According to rev-vdW-DF2//r2SCAN+rVV10, the reaction HfCp(OMe)3 → C8H13HfO3* + H* (by C-H scission; HfCp(OMe)3 = (cyclopentadienyl)trimethoxohafnium) at a full inhibitor layer of (dimethylamino)trimethylsilane (bound by SiMe3(NMe2) → SiC5H14N* + ½ H2; 1.9 per nm²), less one molecule per cell, on clean Ru(0001) (1.57 nm² cell) (remark: not checked against measurements) has an E(adsorbed products) − E(separated reactants) of -2.14 eV.
At the optB88-vdW//r2SCAN+rVV10 level, the reaction Hhfac → C5HF6O2* + H* (by C-H scission; Hhfac = hexafluoroacetylacetone (enol)) on bare Mo(110) (1.12 nm² cell) (remark: not checked against measurements) shows an energy of the adsorbed products relative to the separated reactants, with surface annealing of -3.42 eV.